Mg3Au3Zn2 intermetallic in No. 71 by r2SCAN meta-GGA (remark: metallic, and in good metals electrons carry most of the heat) => K/μ 4.45, P-wave velocity VP 3.39 km s⁻¹, shear wave velocity 1.41 km s⁻¹, average speed of sound 1.59 km s⁻¹, θD 185 K, κ_min 0.53 W/m-K
scandium gallium arsenide Sc6GaAs2 in No. 189 by r2SCAN meta-GGA (remark: metallic, and in good metals electrons carry most of the heat) => K/μ 1.63, P-wave velocity VP 5.86 km s⁻¹, shear wave velocity 3.40 km s⁻¹, average speed of sound 3.77 km s⁻¹, θD 410 K, κ_min 0.94 W/m-K
Zn13Al2 in R-3m by r2SCAN meta-GGA (remark: metallic, and in good metals electrons carry most of the heat) => K/μ 2.84, P-wave velocity VP 4.24 km s⁻¹, shear wave velocity 2.08 km s⁻¹, average speed of sound 2.33 km s⁻¹, θD 272 K, κ_min 0.72 W/m-K
NbRh intermetallic in No. 51 by r2SCAN meta-GGA (remark: metallic, and in good metals electrons carry most of the heat) => K/μ 3.39, P-wave velocity VP 5.61 km s⁻¹, shear wave velocity 2.58 km s⁻¹, average speed of sound 2.91 km s⁻¹, θD 346 K, κ_min 0.96 W/m-K
Ca2GeSi2 in No. 12 by r2SCAN meta-GGA (remark: metallic, and in good metals electrons carry most of the heat) => K/μ 1.78, P-wave velocity VP 5.43 km s⁻¹, shear wave velocity 3.08 km s⁻¹, average speed of sound 3.42 km s⁻¹, θD 360 K, κ_min 0.81 W/m-K
Cs2HgSiTe4 in No. 121 by r2SCAN+rVV10 => K/μ 2.09, P-wave velocity VP 2.41 km s⁻¹, shear wave velocity 1.30 km s⁻¹, average speed of sound 1.45 km s⁻¹, θD 129 K, κ_min 0.25 W/m-K
silver tetrafluoroborate in No. 62 by r2SCAN meta-GGA => K/μ 3.70, P-wave velocity VP 3.55 km s⁻¹, shear wave velocity 1.58 km s⁻¹, average speed of sound 1.78 km s⁻¹, θD 234 K, κ_min 0.72 W/m-K
Ba4Cu3O6Se in Im-3m by r2SCAN meta-GGA => K/μ 1.95, P-wave velocity VP 5.11 km s⁻¹, shear wave velocity 2.82 km s⁻¹, average speed of sound 3.15 km s⁻¹, θD 362 K, κ_min 0.90 W/m-K
La3Pd3Al8 intermetallic in No. 71 by r2SCAN meta-GGA (remark: metallic, and in good metals electrons carry most of the heat) => K/μ 1.63, P-wave velocity VP 5.29 km s⁻¹, shear wave velocity 3.07 km s⁻¹, average speed of sound 3.41 km s⁻¹, θD 372 K, κ_min 0.85 W/m-K
AgBi2ScS5 in Cmc21 by r2SCAN meta-GGA => K/μ 2.84, P-wave velocity VP 3.10 km s⁻¹, shear wave velocity 1.52 km s⁻¹, average speed of sound 1.70 km s⁻¹, θD 176 K, κ_min 0.41 W/m-K
Ta4CN3 in No. 221 by r2SCAN meta-GGA (remark: metallic, and in good metals electrons carry most of the heat) => K/μ 2.24, P-wave velocity VP 6.10 km s⁻¹, shear wave velocity 3.23 km s⁻¹, average speed of sound 3.61 km s⁻¹, θD 487 K, κ_min 1.4 W/m-K
PtCu12Au3 in P4/mmm by r2SCAN meta-GGA (remark: metallic, and in good metals electrons carry most of the heat) => K/μ 2.83, P-wave velocity VP 4.46 km s⁻¹, shear wave velocity 2.18 km s⁻¹, average speed of sound 2.45 km s⁻¹, θD 311 K, κ_min 0.89 W/m-K
Sr3In2Ga2 intermetallic in No. 12 by r2SCAN meta-GGA (remark: metallic, and in good metals electrons carry most of the heat) => K/μ 1.45, P-wave velocity VP 3.79 km s⁻¹, shear wave velocity 2.27 km s⁻¹, average speed of sound 2.51 km s⁻¹, θD 238 K, κ_min 0.47 W/m-K
NbW2Mo intermetallic in No. 71 by r2SCAN meta-GGA (remark: metallic, and in good metals electrons carry most of the heat) => K/μ 2.22, P-wave velocity VP 5.53 km s⁻¹, shear wave velocity 2.94 km s⁻¹, average speed of sound 3.28 km s⁻¹, θD 385 K, κ_min 0.99 W/m-K
Y4Rh3Zn intermetallic in No. 47 by r2SCAN meta-GGA (remark: metallic, and in good metals electrons carry most of the heat) => K/μ 2.45, P-wave velocity VP 4.59 km s⁻¹, shear wave velocity 2.36 km s⁻¹, average speed of sound 2.64 km s⁻¹, θD 287 K, κ_min 0.69 W/m-K
CaMg11Ag in C2/m by r2SCAN meta-GGA (remark: metallic, and in good metals electrons carry most of the heat) => K/μ 1.63, P-wave velocity VP 5.65 km s⁻¹, shear wave velocity 3.28 km s⁻¹, average speed of sound 3.64 km s⁻¹, θD 380 K, κ_min 0.83 W/m-K
zirconium gold sulfide Zr3AuS in No. 63 by r2SCAN meta-GGA (remark: metallic, and in good metals electrons carry most of the heat) => K/μ 3.00, P-wave velocity VP 4.84 km s⁻¹, shear wave velocity 2.33 km s⁻¹, average speed of sound 2.61 km s⁻¹, θD 286 K, κ_min 0.71 W/m-K
Ba2AgAu intermetallic in No. 26 by r2SCAN meta-GGA (remark: metallic, and in good metals electrons carry most of the heat) => K/μ 2.23, P-wave velocity VP 2.58 km s⁻¹, shear wave velocity 1.37 km s⁻¹, average speed of sound 1.53 km s⁻¹, θD 140 K, κ_min 0.28 W/m-K
magnesium platinum boride Mg2Pt6B in No. 123 by r2SCAN meta-GGA (remark: metallic, and in good metals electrons carry most of the heat) => K/μ 3.38, P-wave velocity VP 4.24 km s⁻¹, shear wave velocity 1.95 km s⁻¹, average speed of sound 2.20 km s⁻¹, θD 267 K, κ_min 0.75 W/m-K
Mg4Rh3Pt intermetallic in No. 139 by r2SCAN meta-GGA (remark: metallic, and in good metals electrons carry most of the heat) => K/μ 1.95, P-wave velocity VP 5.13 km s⁻¹, shear wave velocity 2.83 km s⁻¹, average speed of sound 3.16 km s⁻¹, θD 382 K, κ_min 0.99 W/m-K
Fe3IrSi4 in R3 by r2SCAN meta-GGA (remark: metallic, and in good metals electrons carry most of the heat) => K/μ 1.75, P-wave velocity VP 6.40 km s⁻¹, shear wave velocity 3.65 km s⁻¹, average speed of sound 4.05 km s⁻¹, θD 532 K, κ_min 1.5 W/m-K
NiV2S6 in C2/m by r2SCAN+rVV10 (remark: metallic, and in good metals electrons carry most of the heat) => K/μ 1.75, P-wave velocity VP 4.71 km s⁻¹, shear wave velocity 2.68 km s⁻¹, average speed of sound 2.98 km s⁻¹, θD 345 K, κ_min 0.85 W/m-K
scandium ruthenium aluminum germanide Sc3Ru3AlGe2 in No. 189 by r2SCAN meta-GGA (remark: metallic, and in good metals electrons carry most of the heat) => K/μ 1.78, P-wave velocity VP 6.23 km s⁻¹, shear wave velocity 3.53 km s⁻¹, average speed of sound 3.93 km s⁻¹, θD 464 K, κ_min 1.2 W/m-K
lithium cadmium borate in No. 174 by r2SCAN meta-GGA => K/μ 3.27, P-wave velocity VP 5.47 km s⁻¹, shear wave velocity 2.55 km s⁻¹, average speed of sound 2.87 km s⁻¹, θD 386 K, κ_min 1.2 W/m-K